Computed values

With DFT-r2SCAN, we obtain for KCd6(P3O10)(P2O7)2 (P2_1/m) a formation energy of -2.18 eV per atom. Calculations on BiSb2O4I (P4/mmm) with DFT-r2SCAN yield a net magnetic moment of 0.00 μB per atom. With DFT-r2SCAN, we obtain for DyPdGa2 (Cmcm) a formation energy of -0.86 eV per atom. Calculations on RbGeS2 (C2/m) with the Bethe-Salpeter equation (on r2SCAN's bands) yield a binding energy of the lowest singlet exciton by the Bethe-Salpeter equation of 0.835 eV, a height of the first bright exciton above the lowest singlet of 0.000 meV, a separation of the lowest singlet from the first that isn't dark of 0.000 meV, a total oscillator strength of the first bright exciton of 0.68 per nm³, a best-polarised oscillator strength of the first bright exciton of 2.0 per nm³ and a height of the lowest singlet exciton above the lowest triplet of 207.7 meV. Calculations on infinite-layer SrFeO2 with DFT-HSE06 yield a calculated least direct gap of 2.05 eV. Calculations on MgB8O6 (C2/m) with DFT-r2SCAN yield a formation energy of -1.67 eV per atom. Calculations on BaAl6Ge2 (P4/mmm) (wavelength: 532, thickness: 10) with DFT-PBEsol yield a chroma C* of 4, a share of sunlight that a flat surface absorbs of 29 %, a transmittance of daylight through a film 10 nm thick of 9 %, a width of the hyperbolic range of photon energy of 0.00 eV and a contrast of the reflectance between polarisations at 532 nm of 3 points. With DFT-PBE, we obtain for indium titanate (Imm2) a volume of 14.0 Å³ per atom. Calculations on AgAl4 (P-3m1) with DFT-PBEsol yield a resistivity at 300 K of a square wire 8 nm wide of 11.3 μΩ cm. Calculations on orthorhombic indium monosulfide with rev-vdW-DF2 yield a net magnetic moment of 0.00 μB per atom. With phonons alone in PBEsol, with the spins held in order, at 300 K, we obtain for D019 Fe3Ge (P6_3/mmc) a phonon-limited mean free path of electrons at 300 K of 8.9 nm and a phonon-limited resistivity at 300 K of 19.37 μΩ cm. With DFT-r2SCAN, we obtain for Li2MgTiO4 (C2) a density of 3.48 g/cm³ and an energy above competing phases of 23 meV/atom.